Simulation summary

crystal, space group, system, measured, theory, remark, result
tetragonal Sc₂InAlN₄, No. 123, -, -, GW (G0W0@PBEsol), -, computed band gap 1.9 eV
rhombohedral Fe₅CuSe₆, No. 148, (0001)-plane biaxial strain: +1%, -, MACE-MPA-0 (machine-learned potential), -, volume 16 Å³ per atom
indium triiodide, -, 2D sheet, -, PBEsol, -, ionization energy 6.3 eV
SnSi3, P-4m2, -, -, PBE0, -, computed band gap 1.6 eV
monoclinic Ni₂PtPd, No. 12, (001)-plane biaxial strain: -2%, -, PBEsol, -, lattice constant a 8.320 Å; lattice constant b 2.613 Å; lattice constant c 4.703 Å; density 13.79 g/cm³; mean distance to the nearest neighbour 2.550 Å; shortest distance from Pt to its first shell of neighbours 2.549 Å
tetragonal La₂TiVO₆, No. 123, -, -, r2SCAN, doubtful: it includes the strain energy of another functional's geometry, formation energy -3.4 eV per atom
h-boron nitride, -, (0001)-plane biaxial strain: +1%, "unstrained BN (hexagonal, P63/mmc): band gap 6.4 eV (approximate)", GW (G0W0@PBE), -, computed band gap 5.0 eV
rhombohedral CoNiAl₂, No. 160, -, -, PET-OMat-S (machine-learned potential), -, volume 13 Å³ per atom
orthorhombic Fe₃Si₃P, No. 62, -, -, PBE, -, lattice constant a 18.02 Å; lattice constant b 3.348 Å; lattice constant c 5.634 Å
ferrite (elemental iron), -, -, saturation moment per atom 2.22 μB (bulk), r2SCAN, -, magnetic moment 2.6 μB per atom
monoclinic BaNi₂GeAs, No. 12, "C2/m site ordering, fraction of unlike pairs = 44%", -, PBEsol, -, density of states within about 0.4 eV of the Fermi level 0.624 states/eV per atom
orthorhombic MnCoPtNi, No. 47, (100)-plane biaxial strain: -0.75%, -, WC, -, density of states within about 0.2 eV of the Fermi level 1.100 states/eV per atom; mean Fermi velocity 2.583 10⁵ m/s; spin polarisation near the Fermi level 33.97 %; largest spin moment on one atom 2.815 μB